First-principles data

## orthorhombic CoLi₅F₈ in Cmmm
r²SCAN+U shifted to the HSE06 gap results
direct absorption onset at α = 1 μm⁻¹: 5.53 eV
calculated excess of the optical onset over the energy gap: 0.07 eV
direct absorption onset at α = 10 μm⁻¹: 6.70 eV
direct optical absorption coefficient α at λ = 589 nm: 0.00 per μm
ideal solar cell efficiency η (thickness L = 0.5 μm, direct absorption): 0.0 %

## orthorhombic IrCr₃Zr₂ in Cmcm
r²SCAN results
ρλ product along the least favorable axis: 22.1 ×10⁻¹⁶ Ω m²
degree of spin polarization of the current: -3 %

## tetragonal Fe₂MnCrN in P4/mmm
r²SCAN results
abs(CQ) for N: 0.955 MHz
N NQR frequency ν_NQR (highest line): 0.716 MHz

## tetragonal AgSrTe₂ in I4/mmm
r²SCAN+rVV10 results
N(EF) with SOC: 0.11 per eV per atom